First-principles data

At the r²SCAN level, Pb2B2O5 in P-1 shows a density of 6.71 g/cc, an energy relative to the most stable decomposition products of 29 meV/atom and a crystal binding energy relative to isolated atoms of 5.61 eV atom⁻¹.